{"compound": "fcc Cu Σ3(111)[1-10] symmetric tilt GB (coherent twin) with Cl solute", "system": "sitting substitutionally on Cu positions, solute excess counted as 1.51 solute atoms per nm²", "method": "r²SCAN", "remark": "the solute's site lies off the boundary plane", "shortest Cl-Cu distance [Å]": 2.57, "Bader charge of the Cl solute [e]": -0.60, "expansion normal to the boundary, relative to the clean one [Å]": 0.08}